Formula  Functional  Remark  Density [g/cm3]  Young's modulus of elasticity [GPa]  Cation coordination number (mean)  Mean bond distance [Å]  Energy of formation ΔEf [eV atom⁻¹]
amorphous Hf60Si40 oxide  r²SCAN+rVV10  a learned potential made the glass  6.332  102  5.30  1.955  -3.37